formula & space group & system & method & remark & result \\
\hline
OH-terminated α-cristobalite SiO$_{2}$(101) with 4.9 single Si-OH groups per nm² & - & gain peak (mostly the antisymmetric deformation of CH3 bonded to C) in the infrared difference spectrum (after less before, reacting groups only, field normal to the surface, 20 cm-1 line width) of the step O-H* + Si(nPr)(OMe)3 → O-Si(nPr)(OMe)2* + MeOH, 1.6 nm² per periodic cell & r2SCAN+rVV10 & such values missed their lab check in r2SCAN+rVV10; the product may have lower forms & band position (harmonic approximation) 1489 cm⁻¹ \\
monoclinic hafnium(IV) oxide & P2$_{1}$/c & pair made of an oxygen self-interstitial and hydrogen in an interstitial position, charge -1, C1 symmetry, local vibrational mode: the highest of 3, mainly a stretch of O-H & RPBE at r2SCAN's lattice & - & harmonic wavenumber ν̃ 3542 cm⁻¹ \\
β-Si3N4(0001) with 6.0 NH2 and 6.0 NH per nm² & - & band of the antisymmetric deformation of CH3 bonded to N (12 modes per cell) at the reacting site after the step N-H* + Hf(NMe2)4 → N-Hf(NMe2)3* + HNMe2, 1.5 nm² cell & PBEsol & such values missed their lab check in r2SCAN+rVV10; the product may have lower forms & harmonic vibrational frequency (intensity-weighted average) 1408 cm⁻¹ \\
Si(100)-(2×1), with one H on each dimer atom & - & band of the antisymmetric C-H stretch of CH3 bonded to O (the lower in wavenumber of 2 such; 2 modes per cell) at the reacting site after the step Si-H* + Si(nPr)(OMe)3 → Si-Si(nPr)(OMe)2* + MeOH, 1.2 nm² cell & r2SCAN+rVV10 & the product may have lower forms & harmonic vibrational frequency (intensity-weighted average) 3043 cm⁻¹; ν$_{anh}$ (Morse estimate) 2910 cm⁻¹; ν̃_harm with H replaced by ²H 2255 cm⁻¹ \\
4H-carborundum & - & pair made of a carbon self-interstitial and a silicon-on-carbon antisite, 4H polytype, charge 0, C1 symmetry, local vibrational mode: the 3rd highest of 3, mostly of atoms other than the defect's C, in a phonon gap & RPBE at r2SCAN's lattice & its lab check passed, but had no case like this & harmonic wavenumber ν̃ 654 cm⁻¹ \\